First-principles data

[HSE] diamond cubic Si [Fd-3m], Cl on Si's site, charge 0, spin 1/2, about C1 symmetry, nucleus: Si with 4 Si at 2.35 to 2.36 Å, 6.82 Å from the atom with the most spin (remark: may be spin-contaminated): net spin on the atom (in its Voronoi cell) = 0.035 electrons, net s spin on the atom (in its PAW sphere) = 0.005 electrons, net p spin on the atom (in its PAW sphere) = 0.006 electrons, net d spin on the atom (in its PAW sphere) = 0.002 electrons
[r2SCAN+rVV10] polar orthorhombic ZrO₂ (space group 29) with cation-site Nd at 6.25% and compensating O vacancies on 1.56% of the O sublattice, Zr₃₀Nd₂O₆₃ SQS (one configuration), (001) film strained biaxially by 0%, collective polarization reversal, anions crossing the cation planes, Pbcm-mediated: mean travel of the anions relative to the cations = 0.712 Å, effective charge of an anion over its travel = -2.02 e
[LAK with a full core hole on r2SCAN geometries] amorphous InGaZnO4 (cooled at 270 K/ps), O atom (neighbours Zn at 1.87 Å (which has 3 O), Ga at 1.94 Å (5 O), In at 2.18 Å (6 O), Ga at 2.20 Å (5 O); 2.79 Å from the defect) at an O vacancy (charge +2; the missing O was bonded to 1 Ga and 2 Zn; nearest metals Zn at 2.2 Å, Zn at 2.4 Å, Ga at 2.5 Å, Ga at 2.7 Å and Ga at 2.7 Å) (remark: such values missed their lab check; a learned potential made the glass; includes a lasting rearrangement of the glass): shift of the onset of the O K-edge absorption (relative to the same atom without the defect) = -0.30 eV, shift of the centroid of the O K-edge absorption (relative to the same atom without the defect) = -0.23 eV
[LAK on r2SCAN geometries] amorphous In-Zn oxide (In:Zn = 2:1), O atom (bonded to 2 In and 2 Zn at 1.99 to 2.22 Å), defect-free, quenched sample 4 (remark: such values missed their lab check; a learned potential made the glass): quadrupole coupling C_Q of ¹⁷O = 1.88 MHz
[HSE06-D3(BJ) on r2SCAN+rVV10 geometries] a 6-layer stack of MoS2 in AbA BcB AbA CaC AbA BcB stacking, sites lettered from the bottom, anions in capitals (remark: not checked against measurements): electrostatic potential step (vacuum above minus below) = -49.3 mV, out-of-plane 2D polarization (positive upward) = -0.437 pC/m
[DLPNO-CCSD(T)/CBS//B3LYP-D4 plus ωB97M-V/SMD solvation] aqueous-phase rupture of the Si-H bond of the Si model Si(SiH₃)₂(OH)-H by F⁻ accompanied by NH₄⁺, with 3 extra water molecules treated explicitly, 1 mol L⁻¹ preassembled etchant, via an associative pathway (remark: this method missed its lab check; the change with temperature is unreliable): log10 of the Eyring rate per bond in s⁻¹ (80 °C, 1 mol/L of preassociated etchant) = -0.4
[HSE] 4H-carborundum, aluminum at the silicon position complexed with boron at the silicon position, 4H polytype, charge -1, spin 1/2, on the hexagonal site of Si and the quasi-cubic site of Si, about Cs symmetry, nucleus: B with 3 C at 1.60 to 1.66 Å, part of the defect, 2.5 Å from the atom with the most spin (remark: in a test radical the isotropic part was over 25% off the all-electron value): isotropic ¹¹B hyperfine coupling a = -1.38 MHz, axial ¹¹B hyperfine coupling b (A∥ = a + 2b) = 0.76 MHz
[r²SCAN] cubic boron monoarsenide, manganese interstitial defect (remark: a lower state may be missing): local moment on the Mn atom (charge 0, in its PAW sphere) = 2.52 μB, local moment on the Mn atom (charge -1, in its PAW sphere) = 1.90 μB
[r2SCAN on r2SCAN+rVV10 geometries] α-cristobalite SiO₂(101) with 4.9 Q³ silanols/nm², Sb atom (in C4H11N2Sb; bonded to 2 N, and to O of the surface) of the adsorbed product of the step O-Sb(NMe2)2* + H → O-Sb(NMe2)(NMeCH2)* + H2 (earlier: Sb(NMe2)3 binds at O-H and loses NMe2 as HNMe2), areal coverage of 0.61 per square nanometer (remark: the product may have lower forms): Bader charge of Sb (ground state) = 1.68 e, local spin moment of Sb (ground state) = 0.06 μB
[PBEsol on HSE06 geometries] tetragonal SrTiO3 [I4/mcm], Ir on Ti's site, charge +2, spin 3/2, about C1 symmetry, nucleus: O with 2 Ti at 1.91 to 2.01 Å and 2 Sr at 2.70 to 2.72 Å, 4.31 Å from the atom with the most spin, mean of 6 alike (remark: some of the distortion may be the host's own): isotropic ¹⁷O hyperfine coupling a = -0.29 MHz, axial ¹⁷O hyperfine coupling b (A∥ = a + 2b) = -0.68 MHz, quadrupole coupling eQVzz/h of ¹⁷O = -0.52 MHz, net spin on the atom (in its Voronoi cell) = 0.012 electrons
[ωB97X-D3(BJ)] SiBr₃OH + H₂O → SiBr₂(OH)₂ + HBr (gas-phase protonolysis): reaction entropy at 298 K and 1 bar = -1.0 J/(mol K), zero-point contribution to the reaction enthalpy = -5.7 kJ/mol
[HSE] zinc blende aluminium antimonide, iodine at the antimony position: distance from the I atom to its nearest neighbour, Al (charge 0) = 2.86 Å, displacement of the I atom from the lattice site (charge 0) = 0.10 Å, distance from the I atom to its nearest neighbour, Al (charge -2) = 2.62 Å, displacement of the I atom from the lattice site (charge -2) = 1.57 Å
[HSE] rock salt magnesium monoxide, hafnium at the magnesium position, charge 0, spin 1, about C2h symmetry, nucleus: Mg with 6 O at 2.10 to 2.18 Å, 2.95 Å from the atom with the most spin, mean of 2 alike (remark: the isotropic part lacks core polarization): isotropic ²⁵Mg hyperfine coupling a = -2.54 MHz, axial ²⁵Mg hyperfine coupling b (A∥ = a + 2b) = -0.37 MHz
[DD-PBE0 on HSE06 geometries] α-Al2O3 [R-3c], C on O's site next to C on O's site, charge +1, spin 1/2, about C1 symmetry, nucleus: Al with 5 O at 1.84 to 2.02 Å and 1 C at 2.10 Å, 3.0 Å from the atom with the most spin (remark: the isotropic part lacks core polarization): isotropic ²⁷Al hyperfine coupling a = 162 MHz, axial ²⁷Al hyperfine coupling b (A∥ = a + 2b) = 11.4 MHz
[PBEsol at r2SCAN's lattice] zinc blende indium monophosphide [No. 216], phosphorus interstitial, +3 charge state, Td symmetry (remark: further local modes may be missing; may depend on the cell's size and k-points): mean distance from P to 4 P neighbours (for the defect's P) = 2.380 Å
[PBE0-D3(BJ)//ωB97X-D3(BJ)] RuOF₄ + CH₃OH → RuO(CH₃O)F₃ + HF (gas-phase protonolysis) (remark: the same calculation in ωB97M-V missed its lab check on activation energies): activation enthalpy at 298 K (from separated reactants, singlet path) = -10.7 kJ/mol
[PBEsol at r2SCAN's lattice] hexagonal lanthanum sesquioxide, lanthanum vacancy complexed with a hydrogen interstitial defect, charge -2, C1 but nearly Cs symmetry, local vibrational mode: the 3rd highest of 3, a bend or wag of H across its bond to O (remark: its lab check passed, but had no case like this; may lie within the host's longitudinal optical band): harmonic wavenumber = 533 cm-1
[r2SCAN+rVV10] ferroelectric orthorhombic (Pca2_1) Hf₀.₅Zr₀.₅O₂(111) sandwiched between short-circuited Ir(111) electrodes, 6 cation planes thick, ordered alloy, fcc Ir strained to fit the film, abrupt single-domain model, polarization counted from cubic fluorite, with 1/2 O removed and 1/2 F added for each outermost cation at its top interface, polarized toward the top interface, planes counted from the interface that the polarization points away from (remark: not checked against measurements): mean cation Bader charge in cation plane 1 = 2.60 e, mean cation Bader charge in cation plane 2 = 2.67 e, mean cation Bader charge in cation plane 3 = 2.67 e, mean cation Bader charge in cation plane 4 = 2.67 e, mean cation Bader charge in cation plane 5 = 2.67 e, mean cation Bader charge in cation plane 6 = 2.51 e
[RPBE//rev-vdW-DF2] dissociation step O₂(a) → 2 O(a) over Rh(211) with a Cp ligand density of 1.7 nm⁻², slab cell with a surface area of 1.78 nm² (remark: the search may have missed a lower arrangement of the layer; the clean surface's value is doubtful; the clean surface's cell may differ in width): energy of the transition state less that on the clean surface, both relative to the gas = -0.13 eV
[r²SCAN] hexagonal boron nitride, boron vacancy, total magnetic moment 1 μB for q = -2 and 0 μB for q = -3, metastable configuration at q = -3 (remark: an unsure charge correction): mass-weighted displacement ΔQ between the charge states (-2/-3) = 2.43 amu^½ Å, largest displacement of an atom between the charge states (-2/-3) = 0.38 Å
[BEEF-vdW on rev-vdW-DF2 geometries] unmodified iridium (111), ordered monolayer of the amine C6H7N (R-NH2 → RNH2*, R = phenyl), surface density 5.24 molecules per nm², 2 in each cell (remark: not checked against measurements; a thicker slab probably binds a little more strongly; not every molecule is bonded to the surface): reaction energy per molecule (from the uncoated surface and the gas, negative if favourable) = -0.70 eV
[HSE] interstitial H near the interface of amorphous SiO2 on β-Ga2O3(010), 3.4 Å into the amorphous SiO2 from interface 1, bonded to 1 O at charge +1, bonded to 1 Si at charge -1 (remark: one site in one model; its depth differs with its charge; this method missed its lab check): effective correlation energy U (charge 0) = -3.20 eV
[PBEsol on HSE06 geometries] m-zirconium(IV) oxide, niobium at the zirconium position complexed with strontium at the zirconium position, charge -2, spin 1/2, about C1 symmetry, nucleus: Zr with 7 O at 2.06 to 2.27 Å, 3.41 Å from the atom with the most spin (remark: hardly checked against measurements for such a metal; the isotropic part lacks core polarization): axial ⁹¹Zr hyperfine coupling b (A∥ = a + 2b) = -0.60 MHz
[HSE] sinoite (disilicon dinitride oxide), bismuth at the silicon position, global-minimum configuration found for each charge state (remark: not checked against measurements): lowest principal value of the elastic dipole (positive if it expands the crystal) (charge +1, Fermi level at the valence band top) = 6.1 eV, middle principal value of the elastic dipole (positive if it expands the crystal) (charge +1, Fermi level at the valence band top) = 8.4 eV, highest principal value of the elastic dipole (positive if it expands the crystal) (charge +1, Fermi level at the valence band top) = 11.2 eV